{"formula": "fluorine interstitial defect in amorphous In-Ga-Zn oxide of metal composition In:Ga:Zn = 2:3:1", "case": "at a site where it rests at charge -1 as a fluoride ion, with F bonded to Ga at 1.90 Å, In at 2.32 Å, In at 2.39 Å, Fermi level at the conduction band minimum, against ½F2", "xc": "HSE06 (relaxed in HSE06)", "remark": "a learned potential made the glass; not checked against measurements; one site in one model; the glass itself moved as HSE06 relaxed it", "ΔEf (charge -1) [eV]": -2.74}